S substituting for Si at the Σ3 (111)[1$\bar{1}$0] symmetric tilt boundary in fluorite NiSi$_2$, lowest-energy site, one solute atom per 0.88 nm² by r2SCAN => solute-to-nearest-Si distance for the S solute 2.23 angstrom, solute-to-nearest-Ni distance for the S solute 2.37 angstrom, Bader charge of the S solute -0.90 e, Voronoi cell volume of the S solute 18.8 Å3